Calculated properties

Task: estimate the GGA-PBEsol result for Pt2Ni (Cmcm) (on the lattice of Ir2Ni).
Answer: D(E) averaged from about 0.2 eV below to about 0.2 eV above E_F 1.429 states/eV per atom, spin polarisation of the electronic states near the Fermi level -38.89 %, VRH shear modulus G 115.1 GPa, VRH-averaged elastic modulus E 310.4 GPa, maximum local spin moment 0.692 μ_B and Poisson's ratio (Hill) 0.349

Q: What does r²SCAN give for Cu₃Ni₂ (Immm, no. 71) (-1% (100) biaxial strain)?
A: The D(E) averaged from about 0.2 eV below to about 0.2 eV above E_F is 0.871 states/eV per atom and the maximum local spin moment is 0.479 μ_B.

Task: estimate the HSE result for TiPt2Al (P4/mmm).
Answer: D(E) averaged from about 0.2 eV below to about 0.2 eV above E_F 0.349 states/eV per atom, average v_F 5.460 10⁵ m/s, Poisson's ratio (Hill) 0.317, isotropic aggregate V_P 5.005 km/s, shear sound speed (polycrystalline) 2.590 km/s and elastic Debye temperature θ_D 352.9 K

Q: What does r2SCAN+rVV10 give for B2 BiLa?
A: The D(E) averaged from about 0.2 eV below to about 0.2 eV above E_F is 0.647 states/eV per atom and the average v_F is 3.570 10⁵ m/s.

Task: estimate the TM result for CuCaO₂ (Cmmm, no. 65) (+1.5% axial strain in the [001] direction).
Answer: D(E) averaged from about 0.2 eV below to about 0.2 eV above E_F 0.273 states/eV per atom

Task: estimate the GGA-PBEsol result for RuMo4Ni (P3m1) (at 2.5 GPa).
Answer: D(E) averaged from about 0.2 eV below to about 0.2 eV above E_F 0.951 states/eV per atom

Q: What does MS-B86bl give for IrNdSb (I4₁md, no. 109)?
A: The D(E) averaged from about 0.2 eV below to about 0.2 eV above E_F is 0.662 states/eV per atom, the spin polarisation of the electronic states near the Fermi level is 31.66 % and the maximum local spin moment is 2.806 μ_B.

Task: estimate the HSE result for MnMg₆As₂ (P-62m, no. 189) (-1.5% axial strain in the [0001] direction).
Answer: D(E) averaged from about 0.2 eV below to about 0.2 eV above E_F 0.207 states/eV per atom, spin polarisation of the electronic states near the Fermi level -77.73 % and maximum local spin moment 4.220 μ_B

Task: estimate the DFT-LDA result for Mn₄Sc₂SiGeC₂ (Amm2, no. 38) (+6.75% [100]/[001] shear strain).
Answer: D(E) averaged from about 0.2 eV below to about 0.2 eV above E_F 0.565 states/eV per atom, spin polarisation of the electronic states near the Fermi level -0.38 % and maximum local spin moment 1.741 μ_B

Q: What does r²SCAN give for Al₃Cu₂Lu (P6/mmm, no. 191)?
A: The D(E) averaged from about 0.2 eV below to about 0.2 eV above E_F is 0.238 states/eV per atom.

Task: estimate the rSCAN result for YHf2Al4 (I4/mmm) (+1.6% biaxial strain in the (001) plane) (remark: doubtful: the average over energy may be far from the value at the Fermi level itself, and can even change the other way).
Answer: D(E) averaged from about 0.2 eV below to about 0.2 eV above E_F 0.733 states/eV per atom

Q: What does GAM give for PdTa₃ (Cmcm, no. 63)?
A: The D(E) averaged from about 0.2 eV below to about 0.2 eV above E_F is 0.902 states/eV per atom.

Q: What does OFR2 give for AgIn₂Sb (Amm2, no. 38) (in the In₂AuSb lattice) (remark: doubtful)?
A: The D(E) averaged from about 0.2 eV below to about 0.2 eV above E_F is 0.344 states/eV per atom.

Task: estimate the HSE result for Pb₃Al₂La₂Ge (P3m1, no. 156) (-1.6% axial strain in the [11-20] direction).
Answer: D(E) averaged from about 0.2 eV below to about 0.2 eV above E_F 0.418 states/eV per atom, strain energy 1.260 meV/atom and σ_uniaxial (tensile > 0) -0.611 GPa

Task: estimate the r2SCAN+SOC result for ZrNi2Si2 (I4/mmm) (+2% biaxial strain in the (100) plane, other dimensions held).
Answer: D(E) averaged from about 0.2 eV below to about 0.2 eV above E_F 0.580 states/eV per atom

Task: estimate the HSE result for Sr4Mg5La (P4/mmm).
Answer: D(E) averaged from about 0.2 eV below to about 0.2 eV above E_F 0.826 states/eV per atom